Calculated properties

Calculations on an AbbA BccB bilayer of GaSe-type In₂SSe with an Se/Se interface, atomic planes S-In-In-Se-Se-In-In-S from the bottom (stacking listed bottom to top, anions in uppercase) with rev-vdW-DF2 with spin-orbit coupling (remark: not checked against measurements) yield a difference in mean electrostatic potential at the atomic sites (upper layer minus lower) of -15.4 mV.

With r2SCAN on r2SCAN+rVV10 geometries, we obtain for a free-standing (111) film of 6 cation layers cut from polar orthorhombic (Pca21) Hf0.5Zr0.5O2 (polar axis c, Hf and Zr in alternate planes, 1×2 cell, with 2 × (OH⁻ added on the positive face and H⁺ added on the negative face), doped with 2 La for Hf and 1 O vacancy per 91 Å² cell, dopants in the outermost cation layer at the polarization's positive face) (remark: not checked against measurements; includes a lasting rearrangement of the host) a La solution energy with hexagonal La₂O₃ as reactant and monoclinic HfO₂ as product of -1.522 eV per La.

Calculations on a Ga atom (bonded to 4 O; 2.97 Å from the defect) at interstitial H (charge -1; as H on metal; nearest metals In at 1.8 Å, Zn at 2.0 Å, In at 2.6 Å, Ga at 3.0 Å and Ga at 3.2 Å) in amorphous In-Ga-Zn oxide (In:Ga:Zn = 4:1:1) with DFT (r2SCAN) (remark: not checked against measurements; a learned potential made the glass; usually not the lowest form at this charge; without the cell's charged background, about 0.2 eV higher per unit of positive charge; with the core hole its sign may differ) yield an initial-state Ga 1s binding energy relative to the average for gallium in the defect-free film of 0.03 eV and an initial-state Ga 1s core-level binding energy shift relative to the same atom in the defect-free structure of 0.04 eV.

Calculations on an F atom (bonded to Hf of the surface) of reacted F2 (split into 2 × F (on Hf)) on (001)-oriented monoclinic HfO₂ after surface hydroxylation (7.6 × 10¹⁴ OH/cm² in bridging sites) (at a coverage of 0.95/nm²) with r2SCAN+rVV10 (remark: other products may be lower) yield a bond length between adsorbate F and surface Hf of 1.96 angstrom and a height above the topmost non-hydrogen atom of the adsorbate-free surface of 0.8 angstrom.

With rev-vdW-DF2, we obtain for the band of the bend of OH bonded to Ga (one mode per cell) at the reacting site before the step O-H* + O-SiMe2(NMe2)* → (O)2SiMe2* + HNMe2 (earlier: SiMe2(NMe2)2 binds at O-H and loses NMe2 as HNMe2) on OH-terminated amorphous InGaZnO₄ (6.9 OH nm⁻²) (cell area 1.2 nm²) (remark: not checked against measurements; one small patch, and a learned potential made the glass) an infrared intensity per cell for polarization perpendicular to the surface of 8.7 km/mol.

Calculations on an ordered monolayer of the silanetriol C6H3F5O3Si (O-H* + R-Si(OH)3 → O-Si(OH)2R* + H2O, R = pentafluorophenyl) on hydroxylated α-Al2O3(0001), with 15.3 bridging OH per nm² with r2SCAN+rVV10 on rev-vdW-DF2 geometries (remark: not checked against measurements; the silanes aren't cross-linked; a small difference, which magnifies errors) yield a ΔE per added molecule (2.56 → 3.41 molecules/nm², ΔE < 0 favorable) of 0.2 eV.

With PBEsol on r2SCAN+rVV10 geometries, we obtain for an MFM capacitor at 0 V (ferroelectric: Pca21 Hf₀.₅Zr₀.₅O₂ (001), both electrodes: Si-terminated CoSi₂ (001)) (8 cation planes thick, ordered alloy, fluorite-type CoSi2 strained to fit the film, abrupt single-domain model, polarization counted from cubic fluorite, with 1/2 N added for each outermost cation at its top interface, polarized away from the top interface) (remark: not checked against measurements; the electrode is strained by up to 5.1%; includes any change in the interface's reconstruction) an excess-N formation energy E_f relative to the stoichiometric interface (μN from N₂ at 0 K, uncorrected) of -1.65 eV per N added.

With rev-vdW-DF2, we obtain for CHCH(CH)O on Rh(100) an adsorbate net charge from Bader charge analysis of -0.75 e, an adsorption-induced work function shift Δφ for a surface area of 1.16 nm² per adsorbate of -0.40 eV and a highest harmonic wavenumber of the adsorbate of 2997 cm^-1.

Calculations on a parallel bilayer of GaS midway between AbbA BccB and AbbA CaaC stacking (under a vertical pressure of 2 GPa, sites lettered from the bottom, anions in capitals) with optB86b-vdW (remark: not checked against measurements) yield an energy or enthalpy relative to AbbA BccB stacking of 28.59 meV per unit cell and an interlayer gap Δz between the interfacial atomic planes of 2.962 angstrom.

With r2SCAN+rVV10, we obtain for the reaction Ga(C2H5)3(g) → Ga(C2H5)2* + C2H5* (dissociative adsorption; Ga(C2H5)2 goes to the As atom and C2H5 to the Ga atom) at two bonded surface atoms (bare Ga and bare As) on clean GaAs (111)A substrate with the (2×2) surface structure (1.66 nm² surface cell) (remark: this method missed its lab check on barriers) an activation barrier relative to the adsorbed state of 0.09 eV, an ETS − E(separated reactants) of -0.81 eV, a reverse reaction barrier of 0.77 eV and an energetic span of the reaction path (largest rise from any state to a later one) of 0.09 eV.

With RPBE//rev-vdW-DF2, we obtain for SiHCl₃* ⟶ SiHCl₂* + Cl* on a 3.4 nm⁻² EtCp-precovered, Si-terminated CoSi₂(111) surface (surface cell area 1.49 nm²) (remark: the layer has a lower arrangement that the search missed; the barrier may be too high, as the path starts above the reactants' lowest state; the barrier may be too low, as DFT didn't follow the whole path) a saddle-point energy with respect to the gaseous reactant of 2.18 eV.

Calculations on Ga on Si's site next to interstitial Na in alpha-quartz SiO2 (P3221) (charge 0) with DFT (r2SCAN) yield a Bader effective charge of an individual Si atom at a distance of 4.2 Å from the defect center of 3.25 e.

Calculations on solid Pt(C9H12F6NO2)2 (C9H12F6NO2 has SMILES COCCN=C(C)CC([O-])(C(F)(F)F)C(F)(F)F) (hypothetical molecular crystal isostructural with the Pd analogue, space group P-1, 1 f.u. per primitive cell) with rev-vdW-DF2 (remark: this method missed its lab check on differences between like compounds) yield a ZPE correction to the sublimation energy of -5.6 kJ/mol.

With PBEsol on HSE06 geometries, we obtain for a chlorine–tantalum defect pair (Cl(O)–Ta(Zr)) in monoclinic zirconium dioxide (P2₁/c) (q = +1, S = 1/2, 3-fold coordinated O site with a mean Zr–O distance of 2.09 Å, approximate C1 symmetry) a N↑ − N↓ summed over all Cl atoms of 0.03 electrons, a N↑ − N↓ summed over all O atoms of 0.28 electrons, a N↑ − N↓ summed over all Ta atoms of 0.49 electrons and a N↑ − N↓ summed over all Zr atoms of 0.20 electrons.

With RPBE//rev-vdW-DF2, we obtain for Si₃H₈* → SiH₃SiHSiH₃* + H* on CsCl-type RuSi(110), Ru/Si termination, 2.1 C(CH2)3 per nm² precoverage (0.97 nm² cell, tmm: trimethylenemethane) (remark: an adsorbate has partly split; it may split as it lands; the barrier may be far too high, as the path may not begin at the reactant's lowest pose) an activation energy (Ea) relative to the adsorbed reactant state of 0.95 eV.

Calculations on the aqueous-phase ligand substitution [Co(C₂H₄NO₂)(H₂O)₄]²⁺ + C₂H₄NO₂⁻ → [Co(C₂H₄NO₂)₂(H₂O)₂]⁺ + 2 H₂O (ligand, in any protonation state: glycinate) with PBE0-D3(BJ)/SMD//B3LYP-D4 with 12 explicit outer waters (remark: the same calculation in ωB97M-V/SMD missed its lab check; the method's mean absolute error on like measurements is 3.3 log units) yield a log10 of the association constant at 25 °C of 13.9.

With ωB97M-V/SMD//B3LYP-D4, we obtain for aqueous-phase scission of the silicon–oxygen bond in SiF₃-OSiH₃ (a molecular model for SiO₂) by the OH⁻ ion (4 additional explicit H₂O, etchant at 1 mol L⁻¹, associative reaction path) (remark: this method missed its lab check) a maximum Gibbs energy rise from the reactants or any minimum to a later transition state at 25 °C of 65.8 kJ/mol and a log10(k_Eyring/s⁻¹) per bond at 25 °C with 1 mol/L etchant of 1.3.

Calculations on the reaction NH3(g) → N(surface) + 3/2 H2(g) on clean Ag(111) surface after uptake of 3.5 N atoms/nm² (0.86 nm² surface cell) with RPBE//r2SCAN+rVV10 (remark: r2SCAN+rVV10 missed its lab check; a rebuilt layer, which a real surface needn't reach) yield an average ΔE of reaction over the coverage range from zero to the present coverage of 4.03 eV.

With ωB97X-D3(BJ), we obtain for the product adduct in the gas-phase ligand-exchange reaction of NbH₃Cl₂ with SiH₄ to give NbH₄Cl and SiH₃Cl (spin multiplicity 1) an entropy relative to the separated reactants at 298 K and 1 bar of -138.0 J/(mol K), a Nb···Si separation in the additional bonding contact between the reactants of 2.65 angstrom, a MBO(Nb–Si) for the additional bond between reactants 1 and 2 of 0.56, a Nb···H separation in the additional bonding contact between the reactants of 1.86 angstrom, a MBO(Nb–H) for the additional bond between reactants 1 and 2 of 0.43 and a H···Si separation in the additional bonding contact between the reactants of 1.84 angstrom.

Calculations on a Zn atom (bonded to 4 O; 3.92 Å from the defect) at an O vacancy (charge 0; the missing O was bonded to 4 Zn; nearest metals Zn at 1.6 Å, Zn at 1.8 Å, Zn at 1.9 Å, Zn at 2.1 Å and Zn at 3.5 Å) in amorphous In-Zn oxide (In:Zn = 1:3) with HSE06 on r2SCAN geometries (remark: such values missed their lab check; a learned potential made the glass) yield an electric quadrupole interaction constant C_Q(⁶⁷Zn) of 26.3 MHz.

Calculations on an O atom (in HO2; bonded to H and O, and to La of the surface; donating an H bond to O) of the adsorbed product of the step OH* + H2O2 → OOH* + H2O on hydroxyl-covered hexagonal La₂O₃(0001) bearing 10.0 OH groups per square nanometer (at a coverage of 0.83/nm²) with PBEsol ΔSCF on r2SCAN+rVV10 geometries (remark: its lab check passed, but had no case like this; one of several forms of this termination; the surface is metastable, as it has a lower form; the substrate's O line converged slowly; the product may have lower forms; a little less sure, as it converged slowly) yield an O 1s relative binding energy (substrate line set to zero) of 4.19 eV.

With ωB97M-V//ωB97X-D3(BJ), we obtain for the gas-phase addition W((CH3)3CN)2(N(CH3)2)2 + NH3 → W((CH3)3CNH)((CH3)3CN)(N(CH3)2)2(NH2) a quantum tunnelling correction factor at 100 °C from the Eckart model for the highest transition state of 6.3, a quantum tunnelling correction factor at 200 °C from the Eckart model for the highest transition state of 2.8, a quantum tunnelling correction factor at 300 °C from the Eckart model for the highest transition state of 2 and a quantum tunnelling correction factor at 400 °C from the Eckart model for the highest transition state of 1.6.

Calculations on a Zn atom (with a share of the trapped electrons; neighbours O at 1.99, 2.05 and 2.11 Å; nearest metal Ga at 2.41 Å; 4.47 Å from the defect) at an O vacancy holding one H (charge -1; as H on metal; the missing O was bonded to 1 Ga and 3 Zn; nearest metals Ga at 1.8 Å, Zn at 2.0 Å, Zn at 2.0 Å, Zn at 2.6 Å and In at 3.3 Å) in amorphous In-Ga-Zn oxide (In:Ga:Zn = 1:3:6) with HSE06 ΔSCF on r2SCAN geometries (remark: not checked against measurements; a learned potential made the glass; it may ionize in a larger cell; metals trap two of the electrons, and in HSE06 such forms are almost never as stable as charge +1; without the cell's charged background, about 0.2 eV higher per unit of positive charge) yield a ΔEB(Zn 2p) with respect to the pristine-film Zn average of -0.35 eV.

With r2SCAN+rVV10, we obtain for vacancy-compensated Be-doped Hf₀.₅Zr₀.₅O₂ (monoclinic, P21/c) with 3.12% Be on cation sites and 1.56% vacancies on O sites (coherent with the (001) plane of the polar phase at 0% biaxial strain, in its own most stable orientation, one SQS supercell (Zr₁₆Hf₁₅BeO₆₃)) (remark: not checked against measurements) an energy relative to the polar orthorhombic Pca2_1 film of -36.2 meV per formula unit.

With harmonic transition-state theory on rev-vdW-DF2, we obtain for SiH₂Cl₂* dissociation to SiHCl₂* and H* on CH₃CH(CH₃)O-precovered (4.4 nm⁻²), Si-terminated C54-TiSi₂(111) (surface cell area 1.36 nm²) (remark: this method missed its lab check on clean surfaces' barriers; the layer has a lower arrangement that the search missed; the surface itself rearranges; counts from the reactant's rearranged layer; the top may be too high, as its layer is in a higher form than the reactant's; the search may have missed a lower arrangement of the layer; getting through the layer probably has a higher barrier) a log₁₀ of the reaction probability per gas-surface collision at 300 °C, without blocking by the layer of -12.2.

With r2SCAN+rVV10, we obtain for the ligand transfer O* + SOCl2 → O-SOCl* + Cl*, which hands Cl to a top Ni atom (originally bonded to 5 O) on bare NiO(100) (1.38 nm² cell) (remark: the saddle covers only a later part of the step; the saddle may be that of another motion) a chlorine-nickel distance in the transition-state geometry, for the bond that forms of 2.35 angstrom, a sulfur-oxygen distance in the transition-state geometry, for the bond that forms of 1.56 angstrom, a sulfur-chlorine distance in the transition-state geometry, for the bond that breaks of 4.24 angstrom and a lower bound on the imaginary-mode wavenumber of the transition state of 51 cm^-1.

Calculations on an arsenic interstitial defect in zinc orthostannate (P4₁22) with r2SCAN with HSE06 band edges (remark: a lower state may be missing; the guest may have taken a host atom's site; an unsure finite-size correction) yield a 0–0 transition energy for hole capture starting from charge state +4 of 1.94 eV, a structural relaxation energy after a defect of charge +4 captures a hole of 1.46 eV, an average phonon energy for hole capture in charge state +4 of 56 meV, a HR factor S, lower limit (h⁺ capture, charge state +4) of 26.0 and a classical barrier for nonradiative hole capture in charge state +4 of 0.04 eV.

Calculations on mercury replacing titanium in rutile titanium dioxide (N↑ − N↓ equivalent to 0 μB at q = 0 and 1 μB at q = -1, higher-lying local minimum at q = 0) with HISS (remark: one charge is never the lowest (negative U); depends on the cell's size) yield a total mass-weighted distortion ΔQ (0/-1) of 1.60 amu^½ Å and a largest single-atom relaxation between charge states 0 and -1 of 0.13 angstrom.

With transition-state theory on RPBE with PBEsol's prefactor, we obtain for a single platinum adatom at a close-packed step of Ta(110) (remark: the same calculation in r2SCAN+rVV10 missed its lab check on barriers) a single-path rate of terrace migration by hopping at 25 °C of 26 s⁻¹, a single-path rate of terrace migration by hopping at 100 °C of 3500 s⁻¹, a single-path rate of terrace migration by hopping at 250 °C of 970000 s⁻¹ and a single-path rate of terrace migration by hopping at 400 °C of 2.2e+07 s⁻¹.

Calculations on carbon on oxygen's site with extra hydrogen near the interface of amorphous SiO₂ on amorphous InGaZnO₄, model 2 (3.7 Å into the a-InGaZnO₄ from interface 1) with TASK (remark: one site in one model; a metastable level in HSE06; the glass itself may hold the carrier; includes a wider rearrangement of the stack; an unsure charge correction; the same calculation in HSE06 missed its lab check) yield a Fermi level above the amorphous InGaZnO₄ VBM at which charge states +3 and +2 have equal formation energy of 2.15 eV.

Calculations on an N atom (bonded to 2 C and Si, and to Mg of the surface) of intact adsorbed SiH3(NMe2) on bare MgO(100) (coverage 0.71 per nm²) with r2SCAN ΔSCF on r2SCAN+rVV10 geometries (remark: its lab check passed, but had no case like this) yield an EB(N 1s) (adsorbate-free surface E_vac = 0, calibrated to one experimental line) of 403.04 eV.

Calculations on a gold–carbon defect pair (Au(Si)–Cᵢ) in silicon-I (M_tot = 0 μ_B at q = -1, M_tot = 1 μ_B at q = -2) with DFT (r2SCAN) (remark: the same atoms are lower as another defect; the spin is unsure; may be a broken-symmetry spin state; one charge would lose its carrier to a band; from an extrapolated curve; such barriers missed their lab check, and real ones can be far lower) yield a classical barrier for hole capture at charge state -2 (configuration-coordinate diagram) of 2.25 eV.